{"formula": "CS14", "sg": "R-3m", "xc": "r2SCANh", "calculated bandgap energy [eV]": 3.4}